Compound & Symmetry & Functional & Result \\
\hline
FH$_{6}$NaO$_{6}$Te & R3, no. 146 & r2SCAN+rVV10 & average frequency weighted by the Na partial VDOS 188 cm^-1; average frequency weighted by the H partial VDOS 1614 cm^-1; average frequency weighted by the Te partial VDOS 242 cm^-1; average frequency weighted by the O partial VDOS 463 cm^-1; average frequency weighted by the F partial VDOS 239 cm^-1 \\
AuS$_{2}$Ta & P$\bar{6}$m2, no. 187 & r2SCAN meta-GGA & average frequency weighted by the Au partial VDOS 73 cm^-1; average frequency weighted by the Ta partial VDOS 160 cm^-1; average frequency weighted by the S partial VDOS 346 cm^-1 \\
Cu3Au-type Ir$_{3}$Zr & - & r2SCAN meta-GGA & average frequency weighted by the Zr partial VDOS 196 cm^-1; average frequency weighted by the Ir partial VDOS 135 cm^-1 \\
InK$_{2}$NaP$_{2}$ & Ibam, no. 72 & r2SCAN+rVV10 & average frequency weighted by the K partial VDOS 104 cm^-1; average frequency weighted by the Na partial VDOS 179 cm^-1; average frequency weighted by the In partial VDOS 119 cm^-1; average frequency weighted by the P partial VDOS 211 cm^-1 \\
potassium plumbate (K$_{2}$PbO$_{3}$) & P6$_{3}$/mcm, no. 193 & r2SCAN meta-GGA & average frequency weighted by the K partial VDOS 154 cm^-1; average frequency weighted by the Pb partial VDOS 125 cm^-1; average frequency weighted by the O partial VDOS 345 cm^-1 \\
Mg2Sn2AsP3 & C2 & r2SCAN+rVV10 & average frequency weighted by the Mg partial VDOS 247 cm^-1; average frequency weighted by the Sn partial VDOS 135 cm^-1; average frequency weighted by the As partial VDOS 164 cm^-1; average frequency weighted by the P partial VDOS 274 cm^-1 \\
MnCrO3 & P-1 & r2SCAN+U & average frequency weighted by the Mn partial VDOS 273 cm^-1; average frequency weighted by the Cr partial VDOS 310 cm^-1; average frequency weighted by the O partial VDOS 465 cm^-1 \\
Ag$_{2}$SiTe$_{3}$ & Cmc2$_{1}$, no. 36 & r2SCAN+rVV10 & average frequency weighted by the Ag partial VDOS 79 cm^-1; average frequency weighted by the Si partial VDOS 304 cm^-1; average frequency weighted by the Te partial VDOS 108 cm^-1 \\
N$_{4}$Ti$_{3}$Zr & Cmmm, no. 65 & r2SCAN meta-GGA & average frequency weighted by the Zr partial VDOS 218 cm^-1; average frequency weighted by the Ti partial VDOS 231 cm^-1; average frequency weighted by the N partial VDOS 511 cm^-1 \\
CsSe$_{3}$Sn & P$\bar{1}$, no. 2 & r2SCAN+rVV10 & average frequency weighted by the Cs partial VDOS 53 cm^-1; average frequency weighted by the Sn partial VDOS 138 cm^-1; average frequency weighted by the Se partial VDOS 128 cm^-1 \\
AsSbTe$_{3}$ & C2/m, no. 12 & r2SCAN+rVV10 & average frequency weighted by the Sb partial VDOS 98 cm^-1; average frequency weighted by the As partial VDOS 120 cm^-1; average frequency weighted by the Te partial VDOS 91 cm^-1 \\
Ag$_{2}$Cu$_{2}$O$_{3}$ & I4$_{1}$/amd, no. 141 & r2SCAN meta-GGA & average frequency weighted by the Ag partial VDOS 106 cm^-1; average frequency weighted by the Cu partial VDOS 213 cm^-1; average frequency weighted by the O partial VDOS 442 cm^-1 \\
BaGe$_{4}$N$_{7}$Y & P6$_{3}$mc, no. 186 & r2SCAN meta-GGA & average frequency weighted by the Ba partial VDOS 93 cm^-1; average frequency weighted by the Y partial VDOS 191 cm^-1; average frequency weighted by the Ge partial VDOS 272 cm^-1; average frequency weighted by the N partial VDOS 540 cm^-1 \\
AlGaO$_{3}$ & Pna2$_{1}$, no. 33 & r2SCAN meta-GGA & average frequency weighted by the Ga partial VDOS 237 cm^-1; average frequency weighted by the Al partial VDOS 446 cm^-1; average frequency weighted by the O partial VDOS 507 cm^-1 \\
CsH$_{3}$O$_{6}$P$_{2}$ & P$\bar{1}$, no. 2 & r2SCAN meta-GGA & average frequency weighted by the Cs partial VDOS 51 cm^-1; average frequency weighted by the H partial VDOS 1460 cm^-1; average frequency weighted by the P partial VDOS 584 cm^-1; average frequency weighted by the O partial VDOS 478 cm^-1 \\
Sr2Pd3O8 & R-3m & r2SCAN meta-GGA & average frequency weighted by the Sr partial VDOS 156 cm^-1; average frequency weighted by the Pd partial VDOS 259 cm^-1; average frequency weighted by the O partial VDOS 453 cm^-1 \\
Cu$_{2}$F$_{8}$Zn & P2$_{1}$/c, no. 14 & r2SCAN meta-GGA & average frequency weighted by the Cu partial VDOS 286 cm^-1; average frequency weighted by the Zn partial VDOS 185 cm^-1; average frequency weighted by the F partial VDOS 314 cm^-1 \\
rhombohedral bismuth selenide & R$\bar{3}$m, no. 166 & r2SCAN+rVV10 & average frequency weighted by the Bi partial VDOS 74 cm^-1; average frequency weighted by the Se partial VDOS 122 cm^-1 \\
Ge$_{2}$Ir$_{2}$Sr & I4/mmm, no. 139 & r2SCAN meta-GGA & average frequency weighted by the Sr partial VDOS 124 cm^-1; average frequency weighted by the Ir partial VDOS 126 cm^-1; average frequency weighted by the Ge partial VDOS 203 cm^-1 \\
F$_{6}$In$_{2}$Si & Fmmm, no. 69 & r2SCAN+rVV10 & average frequency weighted by the In partial VDOS 67 cm^-1; average frequency weighted by the Si partial VDOS 554 cm^-1; average frequency weighted by the F partial VDOS 331 cm^-1 \\
BaPt$_{2}$S$_{4}$ & P2$_{1}$/m, no. 11 & r2SCAN meta-GGA & average frequency weighted by the Ba partial VDOS 70 cm^-1; average frequency weighted by the Pt partial VDOS 123 cm^-1; average frequency weighted by the S partial VDOS 288 cm^-1 \\
orthorhombic perovskite CaCrO$_{3}$ & - & r2SCAN+U & average frequency weighted by the Ca partial VDOS 212 cm^-1; average frequency weighted by the Cr partial VDOS 315 cm^-1; average frequency weighted by the O partial VDOS 430 cm^-1 \\
3R-niobium disulfide & - & r2SCAN+rVV10 & average frequency weighted by the Nb partial VDOS 196 cm^-1; average frequency weighted by the S partial VDOS 280 cm^-1 \\
AgCuF4 & P21/c & r2SCAN meta-GGA & average frequency weighted by the Ag partial VDOS 139 cm^-1; average frequency weighted by the Cu partial VDOS 220 cm^-1; average frequency weighted by the F partial VDOS 266 cm^-1 \\
CaO$_{4}$Zn$_{3}$ & Cm, no. 8 & r2SCAN meta-GGA & average frequency weighted by the Ca partial VDOS 258 cm^-1; average frequency weighted by the Zn partial VDOS 176 cm^-1; average frequency weighted by the O partial VDOS 420 cm^-1 \\
FNdSe & P4/nmm, no. 129 & r2SCAN meta-GGA & average frequency weighted by the Nd partial VDOS 121 cm^-1; average frequency weighted by the Se partial VDOS 149 cm^-1; average frequency weighted by the F partial VDOS 250 cm^-1 \\
Hg$_{4}$S$_{3}$Te & Pmn2$_{1}$, no. 31 & r2SCAN+rVV10 & average frequency weighted by the Hg partial VDOS 55 cm^-1; average frequency weighted by the Te partial VDOS 112 cm^-1; average frequency weighted by the S partial VDOS 234 cm^-1 \\
Ba$_{2}$Bi$_{2}$S$_{5}$ & C2/m, no. 12 & r2SCAN+rVV10 & average frequency weighted by the Ba partial VDOS 82 cm^-1; average frequency weighted by the Bi partial VDOS 77 cm^-1; average frequency weighted by the S partial VDOS 180 cm^-1 \\
Cr$_{4}$GaMnS$_{8}$ & F$\bar{4}$3m, no. 216 & r2SCAN meta-GGA & average frequency weighted by the Mn partial VDOS 178 cm^-1; average frequency weighted by the Ga partial VDOS 164 cm^-1; average frequency weighted by the Cr partial VDOS 225 cm^-1; average frequency weighted by the S partial VDOS 262 cm^-1 \\
MnO$_{5}$V$_{2}$ & Cmcm, no. 63 & r2SCAN+U & average frequency weighted by the Mn partial VDOS 217 cm^-1; average frequency weighted by the V partial VDOS 319 cm^-1; average frequency weighted by the O partial VDOS 428 cm^-1 \\
Cu$_{2}$InZr$_{2}$ & P4$_{2}$/mnm, no. 136 & r2SCAN meta-GGA & average frequency weighted by the Zr partial VDOS 153 cm^-1; average frequency weighted by the Cu partial VDOS 163 cm^-1; average frequency weighted by the In partial VDOS 116 cm^-1 \\
ZrTiF6 & R-3m & r2SCAN+U & average frequency weighted by the Zr partial VDOS 247 cm^-1; average frequency weighted by the Ti partial VDOS 262 cm^-1; average frequency weighted by the F partial VDOS 261 cm^-1 \\